Computed values

At the r2SCAN meta-GGA level, Ho3NdS6 (P2_1/m) shows an incompressibility of 79 GPa.